We ran r2SCAN+U on BaMn2O3 (space group Immm) and found that its Ba 5p electron count per atom (filled states) is 5.9, its band center ε_5p − E_VBM of occupied Ba states is -12.38 eV, its Mn 3d electron count per atom (filled states) is 5.2, its band center ε_3d − E_VBM of occupied Mn states is -2.81 eV, its O 2p electron count per atom (filled states) is 5.3 and its band center ε_2p − E_VBM of occupied O states is -3.35 eV.